Q: What does r2SCAN on HSE06 geometries give for the F-vacancy pair (FO–VO) in cubic Y₂O₃ (Ia3̄) (charge 0, spin 1/2, about C1 symmetry, nucleus: Y with 6 O at 2.26 to 2.34 Å, 3.75 Å from the atom with the most spin) (remark: hardly checked against measurements for such a metal; the orbital term is left out, and may be large; the isotropic part lacks core polarization)?
A: The isotropic ⁸⁹Y hyperfine coupling a is -10.7 MHz and the axial ⁸⁹Y hyperfine coupling b (A∥ = a + 2b) is -0.92 MHz.